At the OFR2 level, tetragonal MgFePd₆ (space group P4/mmm) shows a density of electronic states g(E) within roughly 0.4 eV on either side of the Fermi level of 0.825 states/eV per atom, a degree of spin polarisation around EF of -13.13 % and a maximum local spin moment of 3.263 μB.
According to DFT (PBEsol), the Pd_Ag defect (next to 3 In and 6 Sr) in trigonal SrAgIn (space group P31m) (1 in 9) has a density of electronic states g(E) within roughly 0.4 eV on either side of the Fermi level of 0.575 states/eV per atom.
At the r²SCAN+SOC level, the Hg_Al defect in rhombohedral Nb₃Mo₃PtAl (space group R3) (1 in 4) shows a density of electronic states g(E) within roughly 0.4 eV on either side of the Fermi level of 0.980 states/eV per atom.
At the r²SCAN+SOC level, Ta8Nb2C7S (space group C2/m) (middle pair) (remark: doubtful: it includes the strain energy of another functional's geometry) shows a binding energy Eb of the defect pair (negative for attraction) of 0.118 eV.
According to HISS, the (110) surface of HfS (space group I41md) (8.3 Å film) has an ionization potential (IP) of 2.85 eV.
At the hybrid DFT (HSE06) level, orthorhombic Ru₂PtAl₃ (space group Cmmm) shows a density of electronic states g(E) within roughly 0.4 eV on either side of the Fermi level of 0.181 states/eV per atom.
According to DFT (PBEsol), the neutral V_As defect (next to 4 B) in monoclinic InB₅P₃As₃ (space group Cm) (36-atom cell) has a density of electronic states g(E) within roughly 0.4 eV on either side of the Fermi level of 0.180 states/eV per atom.
At the BLYP level, monoclinic Sr₂Ni₆Sn (space group C2/m) shows a density of electronic states g(E) within roughly 0.4 eV on either side of the Fermi level of 1.306 states/eV per atom.